Computed values

| Crystal | Space group | System | expt. | Method | Remark | Theoretical minimum direct energy gap [eV] |
|---|---|---|---|---|---|---|
| CsSmCdSe<sub>3</sub> | Cmcm | at the r2SCAN+rVV10 geometry | band gap = 2.47 eV (single crystal, (010) face) | HLE17 | 4f levels left out | 2.82 |